Computed values

We ran r2SCAN ΔSCF on r2SCAN+rVV10 geometries on a surface Hf atom (bonded to 6 O, and to F of the adsorbate; 1.6 Å below the adsorbate-free surface's top heavy atom) beside reacted CF2 (split into CHF (with H from the slab, on O) and F (on Hf)) on hydroxylated monoclinic HfO2(-111) surface (2.3 terminal OH/nm², 2.3 bridging OH/nm²) (adsorbate coverage of 0.76 per nm²) (remark: its lab check passed, but had no case like this; other products may be lower; less sure for a transition metal in a compound) and found that its Hf 4f7/2 BE shift from the substrate signal is 0.21 eV, its initial-state contribution to the Hf 4f7/2 core-level shift relative to the substrate peak is 0.01 eV and its Hf 4f7/2 final-state shift vs. the substrate line is 0.20 eV.